DFT results

1. cubic GaP, Mg-vacancy pair (MgGa–VP), charge -3, spin 1/2, about Cs symmetry, nucleus: P with 3 Ga at 2.33 to 2.34 Å and 1 Mg at 2.59 Å, 4.28 Å from the atom with the most spin, mean of 2 alike: r2SCAN on HSE06 geometries net spin on the atom (in its Voronoi cell) 0.009 electrons
2. monoclinic Ga2O3, Au atom occupying a Ga lattice site (AuGa), charge +1, spin 1/2, on the Ga site with 6 O at a mean 2.00 Å, about C1 symmetry, nucleus: Au with 6 O at 1.99 to 2.25 Å, part of the defect and with the most spin: HSE (remark: transition-metal guests' couplings missed their lab check; the orbital term is left out, and may be large) isotropic ¹⁹⁷Au hyperfine coupling a -74.9 MHz, axial ¹⁹⁷Au hyperfine coupling b (A∥ = a + 2b) 18.0 MHz
3. InGaZnO4 (amorphous), In atom (bonded to 6 O; 3.49 Å from the defect) at an O vacancy holding one H (charge -1; as H on metal; the missing O was bonded to 2 In, 1 Ga and 1 Zn; nearest metals In at 1.8 Å, Zn at 1.9 Å, Ga at 2.3 Å, In at 2.6 Å and Zn at 3.0 Å): HSE06 on r2SCAN geometries (remark: such values missed their lab check, which had only other elements; a learned potential made the glass; it may ionize in a larger cell; metals trap two of the electrons, and in HSE06 such forms are almost never as stable as charge +1) quadrupole coupling C_Q of ¹¹⁵In -250 MHz
4. gas-phase ligand exchange AlH(CH3)2 + Al(N(CH3)2)3 → AlH(N(CH3)2)(CH3) + Al(N(CH3)2)2(CH3): PW6B95-D3(BJ)//ωB97X-D3(BJ) (remark: not checked against measurements) reaction enthalpy at 298 K -18.9 kJ/mol
5. clean (0001) surface of ruthenium, band of the W-C stretch of C bonded to O and W (2 modes per cell) at the reacting site after the step W(CO)6 → W(CO)5* + CO*, slab model with a cell area of 1.0 nm²: r2SCAN+rVV10 (remark: the product may have lower forms) mean length of the stretching bonds 2.050 Å, Cartesian force constant between the bond's two atoms (along the bond) 7.5 eV/Å², share of the named motion in the band 41 %
6. wet-etch step in which aqueous HF cleaves the Si-Si bond of the Si(OH)3-Si(GeH3)3 cluster representing SiGe, explicit solvation by 3 further H2O, 1 mol dm⁻³ etchant, by an associative mechanism: LC-ωPBE-D3(BJ)/SMD//B3LYP-D4 (remark: this method missed its lab check) Gibbs energy barrier at 25 °C (largest rise from the reactants or any minimum reached first) 80.2 kJ/mol, log10 of the Eyring rate per bond in s⁻¹ (25 °C, 1 mol/L of etchant) -1.3
7. amorphous InGaZnO_x (In/Ga/Zn molar ratio 2/1/3), Zn atom (bonded to 4 O and 1 H; to 5 O without the defect; 1.69 Å from the defect) at interstitial H (charge -1; as H on metal; nearest metals Zn at 1.7 Å, Zn at 1.7 Å, Zn at 2.5 Å, Zn at 2.7 Å and In at 3.0 Å): LAK on r2SCAN geometries (remark: such values missed their lab check; a learned potential made the glass; usually not the lowest form at this charge; includes a lasting rearrangement of the glass) quadrupole coupling C_Q of ⁶⁷Zn -10.8 MHz
8. (0001) face of AlN with three quarters of its outermost aluminum atoms bound to OH and the remainder to H2O, surface O atom (bonded to 2 H and Al; donating an H bond to O; level with the adsorbate-free surface's top heavy atom) beside intact adsorbed SiH2Cl2, areal coverage of 1.00 per square nanometer: PBEsol ΔSCF on r2SCAN+rVV10 geometries (remark: its lab check passed, but had no case like this; the slab has an unscreened polarization field; the surface is metastable, as it has a lower form; the slab's own field lowers the top's lines by roughly 0.55 eV against the substrate's; at best metastable, as a reacted form is lower; a bond of the surface opens) core-level O 1s binding energy (from the vacuum level of the adsorbate-free surface, calibrated to one measured line) 538.18 eV
9. (10-14) NiCl2 with one additional NiCl2 unit, reaction Ni* + Cl* + HI(g) → NiI* + HCl(g) at the added Ni atom (originally bonded to 4 Cl), in-plane supercell area: 1.44 nm2: rev-vdW-DF2//r2SCAN+rVV10 (remark: not checked against measurements; its electronic state is in doubt) reaction energy of the ligand's uptake -0.39 eV
10. silylated SiO2 (α-cristobalite, (101) face) with 2.4 –OSi(CH₃)₃ and 2.4 residual OH per nm², surface Si atom (bonded to H, O and 2 C, and to B of the adsorbate; 1.5 Å below the adsorbate-free surface's top heavy atom) beside reacted BH3 (turned into CH6B (with CH3 from the slab, on Si)), areal coverage of 0.61 per square nanometer: r2SCAN+rVV10 (remark: one of several forms of this termination; other products may be lower) bond length Si-H 1.63 Å, bond length Si-O 1.67 Å, bond length Si-C 1.85 Å, bond length Si-B (to the adsorbate) 2.27 Å
11. hydrogenated amorphous silicon carbide (SiC:H) with 42% H (modelled as Si40C44H60), reaction Si-C + CH3OH → Si-OCH3 + H-C of one molecule with one Si-C bond, at one 1.89 Å bond picked as typical, with the attacked Si bonded to 4 C, and the leaving C to 2 H and 2 Si at angles of 105°, 107° and 115° to the bond: rev-vdW-DF2 on r2SCAN+rVV10 geometries (remark: not checked against measurements; the glass is a bond-switching model) energy of the molecule beside the bond before it reacts (relative to the free gas and the empty glass) 0.22 eV
12. interstitial Si near the interface of SiO2 on Si(001) (model 3), 2.3 Å into the amorphous SiO2 from interface 1, bonded to 2 O + 2 Si at charge +2, bonded to 3 Si at charge -2: HSE (remark: one site in one model; its depth differs with its charge) net spin moment (charge state -2) 0.00 μB, length of the Si atom's shortest bond, to Si (charge state -2) 2.276 Å, intrinsic atomic orbital (IAO) charge of the Si atom (charge state -2) -0.32 e